Simulation summary

| formula | space group | method | Bader volume averaged over Sc sites [Å³] | Bader volume averaged over Al sites [Å³] | Bader volume averaged over B sites [Å³] |
|---|---|---|---|---|---|
| orthorhombic AlSc₂B₆ | Pbam, No. 55 | r²SCAN | 9.4 | 4.4 | 10.4 |